Computed values

compound	case	functional	remark	H passivation (binding) energy vs. interstitial H at 5.7 Å depth in amorphous Si3N4, EF − EV = Eg/2 in Al0.25Ga0.75N, positive if bound [eV]
Si dangling bond (backed by three N) after H addition, near the interface of Si3N4 on the polar faces of Al0.25Ga0.75N	5.1 Å into the amorphous Si3N4 from interface 2, the N face, (000-1), of Al0.25Ga0.75N against Si3N4	r2SCAN meta-GGA	one site in one model; a lower structure may be missing; not checked against measurements	1.45